{"compound": "ferroelectric orthorhombic hafnium dioxide", "system": "Ta incorporated on the Hf sublattice (Ta_Hf), -1 charge state, S = 1, near-C1 symmetry", "method": "r²SCAN on HSE06 geometries", "remark": "the electron may be partly the host's own", "integrated spin density summed over all Hf sites [electrons]": 0.22, "integrated spin density summed over all O sites [electrons]": 0.51, "integrated spin density summed over all Ta sites [electrons]": 1.27}